First-principles data

Calculations on P replacing O in MgO (magnesium oxide) (charge +1, spin 1, about D3d symmetry, nucleus: O with 6 Mg at 2.10 to 2.16 Å, 2.96 Å from the atom with the most spin, mean of 6 alike) with HSE06 yield a principal ¹⁷O hyperfine value (smallest in size) of -6.23 MHz, a principal ¹⁷O hyperfine value (middle in size) of -6.30 MHz, a principal ¹⁷O hyperfine value (largest in size) of -25.4 MHz and a core-polarization part of the isotropic ¹⁷O hyperfine coupling of 5.14 MHz.
Calculations on Zn replacing Ga in β-gallium oxide (space group C2/m) (charge +1, spin 1, on the Ga site with 4 O at a mean 1.84 Å, about Cs symmetry, nucleus: O with 2 Ga at 1.91 to 2.04 Å and 1 Zn at 2.01 Å, with the most spin, mean of 2 alike) with HSE06 yield a principal ¹⁷O hyperfine value (smallest in size) of 20.2 MHz, a principal ¹⁷O hyperfine value (middle in size) of 20.4 MHz, a principal ¹⁷O hyperfine value (largest in size) of -146 MHz and a core-polarization part of the isotropic ¹⁷O hyperfine coupling of 47.8 MHz.
Calculations on P replacing Si neighboring B replacing Si in low quartz (silica) (charge -1, spin 1/2, about C1 symmetry, nucleus: O with 1 B at 1.49 Å and 1 P at 1.60 Å, 1.6 Å from the atom with the most spin) with HSE06 (remark: this charge is never the stable one) yield a principal ¹⁷O hyperfine value (smallest in size) of -56.3 MHz, a principal ¹⁷O hyperfine value (middle in size) of -58.4 MHz, a principal ¹⁷O hyperfine value (largest in size) of -162 MHz and a core-polarization part of the isotropic ¹⁷O hyperfine coupling of 27.1 MHz.
With HSE06, we obtain for a vacancy of Y in cubic Y2O3 (space group Ia-3) (charge +2, spin 3/2, on the Y site with 6 O at a mean 2.28 Å, about C2 symmetry, nucleus: O with 3 Y at 2.17 to 2.23 Å, 3.13 Å from the atom with the most spin, mean of 2 alike) (remark: the state is in doubt; the ground state is unsure) a principal ¹⁷O hyperfine value (smallest in size) of 0.49 MHz, a principal ¹⁷O hyperfine value (middle in size) of -0.51 MHz, a principal ¹⁷O hyperfine value (largest in size) of -7.75 MHz and a core-polarization part of the isotropic ¹⁷O hyperfine coupling of 2.63 MHz.